Simulation summary

Q: What does r²SCAN give for the (10-1) surface of Ba2Sr2CaTi5O15 in Pm?
A: The surface energy is 1.25 J/m².

Task: estimate the r2SCAN+rVV10 result for the (001) surface plane of PdInSn2 in P4/mmm, No. 123 (remark: perhaps lowered by a distortion).
Answer: surface energy 0.17 J/m²

Task: estimate the r2SCAN+rVV10 result for the (102) surface plane of In4Sb3Se in I-42m, No. 121.
Answer: surface energy 0.44 J/m²

Q: What does r2SCAN+rVV10 give for the (213) surface plane of CsHg3Bi in I4mm, No. 107?
A: The surface energy is 0.38 J/m².

Q: What does r²SCAN give for the (20-1) surface plane of Lu5SbTe5 in C2/m, No. 12?
A: The surface energy is 0.49 J/m².

Q: What does r²SCAN give for the (100) surface plane of double perovskite LiLa2NbO6?
A: The surface energy is 0.94 J/m².

Task: estimate the r2SCAN+rVV10 result for the (10-10) surface of Ba3Ca3Sb2N2 in P63/mmc (remark: may be polar).
Answer: surface energy 0.81 J/m²

Task: estimate the r2SCAN+rVV10 result for the (021) surface plane of La3AlS6 in Cmc21, No. 36.
Answer: surface energy 0.75 J/m²

Q: What does r²SCAN give for the (121) surface of Hg2SnSiP4 in I-4?
A: The surface energy is 0.67 J/m².

Q: What does r²SCAN give for the (211) surface plane of quadruple perovskite SrCu3Ru4O12?
A: The surface energy is 1.53 J/m².

Task: estimate the r²SCAN result for the (100) surface of Ge2TeSe in P21/m.
Answer: surface energy 0.05 J/m²

Task: estimate the r²SCAN result for the (110) surface plane of SrNb2O6 in Pnma, No. 62.
Answer: surface energy 1.00 J/m²